We ran r2SCAN+SOC on PtNbSi (#62) (remark: doubtful: it includes the strain energy of another functional's geometry) and found that its energy of formation is -0.85 eV/atom. We ran HSE06+D3(BJ) on a sheet of Zr2VTe6 (C2/m) (1 layer) (remark: doubtful: it includes the strain energy of another functional's geometry) and found that its energy of formation is -0.64 eV/atom.